Computed values

r²SCAN+rVV10 gives Sr2TeS [R-3m] a volume of 32 Å³ per atom.

r2SCAN gives tetragonal Nb5In [P4/mmm] a volume of 19 Å³ per atom.

r2SCAN predicts that monoclinic MgHgS2 [Cm] has a volume of 24 Å³ per atom.

r²SCAN+rVV10 predicts that monoclinic La2Y2S3 [C2/m] has a volume of 26 Å³ per atom.